Task: estimate the r2SCAN on HSE06 geometries result for a substitutional chromium dopant in elemental silicon (Si) (q = 0, S = 1, ~Td) (remark: may be spin-contaminated).
Answer: total spin population on the Cr atoms 3.06 electrons and total spin population on the Si atoms -1.06 electrons

Task: estimate the HSE06 result for a defect pair of nitrogen incorporated on the oxygen sublattice and nitrogen incorporated on the oxygen sublattice in indium gallium zinc oxide (InGaZnO4) (#10) (Ga and Zn ordered in rows, charge +3, spin 1/2, on the O site with 2 Ga and 2 Zn at a mean 1.99 Å and the O site with 1 Ga and 3 In at a mean 2.15 Å, about Cs symmetry, nucleus: Ga with 3 O at 1.80 to 1.83 Å and 1 N at 1.98 Å, 2.47 Å from the atom with the most spin).
Answer: Voronoi atomic spin population ρ 0.050 electrons, net s-electron spin within the atom's projector augmented-wave sphere 0.016 electrons, net p-electron spin within the atom's projector augmented-wave sphere 0.036 electrons and d-orbital spin population in the atom's PAW sphere 0.012 electrons